Lu2WO6 (P212121) | HSE | calculated bandgap: 5.0 eV
orthorhombic Al4La2O9 (Pbam) | HSE | calculated bandgap: 5.3 eV
C3H10Cu2N14 (P-1) | HSE | calculated bandgap: 2.6 eV
Ra3U2N6 (I4/mmm) | HSE | calculated bandgap: 0.3 eV
trigonal OsFeRbO6 (P312) | HSE | calculated bandgap: 1.7 eV
monoclinic PuBaCl4 (C2/c) | HSE | calculated bandgap: 1.5 eV
orthorhombic BeFr2Te2 (Ibam) | HSE | calculated bandgap: 2.7 eV
orthorhombic Sn2Cu4Sc3Si2 (Immm) | r²SCAN | calculated bandgap: 0.0 eV
trigonal CoSO4 (P3_121) | HSE | calculated bandgap: 5.2 eV
monoclinic BaTeF (C2/m) | HSE | calculated bandgap: 2.2 eV
Ti5Co4Ir (P4/mmm) | r²SCAN | calculated bandgap: 0.0 eV
triclinic C5H11IN2OS (P-1) | HSE | calculated bandgap: 4.6 eV